DFT results

r2SCAN meta-GGA predicts that Sc3Ir6Si5 in Pmmn has a states at the Fermi level of 0.36 per eV per atom.

r2SCAN meta-GGA gives Rh4Sc in I4/m, No. 87 a states at the Fermi level of 0.99 per eV per atom.

r2SCAN meta-GGA predicts that Pt3MnSr2Ge4 in P-4m2, No. 115 has a states at the Fermi level of 0.39 per eV per atom.

r2SCAN meta-GGA predicts that Rh2NbSc in P4/mmm, No. 123 has a states at the Fermi level of 0.76 per eV per atom.

r2SCAN meta-GGA gives PdFe2Se4 in C2/m, No. 12 a states at the Fermi level of 0.61 per eV per atom.

r2SCAN meta-GGA gives LaNi9Si2 in I41/amd a states at the Fermi level of 0.54 per eV per atom.

r2SCAN meta-GGA predicts that Ni6Fe5Mn in Cmmm, No. 65 has a states at the Fermi level of 0.68 per eV per atom.

r2SCAN meta-GGA gives Al3Ga4Ag in C2/m, No. 12 a states at the Fermi level of 0.33 per eV per atom.

r2SCAN meta-GGA gives Zn5FeZr6 in Immm, No. 71 a states at the Fermi level of 0.62 per eV per atom.

r2SCAN meta-GGA gives Al2ZnTi6 in C2/m, No. 12 a states at the Fermi level of 0.58 per eV per atom.

r2SCAN+rVV10 predicts that AuRbTe in P63/mmc, No. 194 has a states at the Fermi level of 0.020 per eV per atom.

r2SCAN meta-GGA predicts that LaSbO in C2/m, No. 12 has a states at the Fermi level of 0.016 per eV per atom.

r2SCAN meta-GGA gives AlMnHf in Imma, No. 74 a states at the Fermi level of 0.72 per eV per atom.

r2SCAN meta-GGA predicts that RhRuY in Imma, No. 74 has a states at the Fermi level of 0.74 per eV per atom.

r2SCAN meta-GGA predicts that In9Ir4Sc11 in Cmmm, No. 65 has a states at the Fermi level of 0.45 per eV per atom.

r2SCAN meta-GGA gives Mg5NiCu4 in P4/mmm a states at the Fermi level of 0.35 per eV per atom.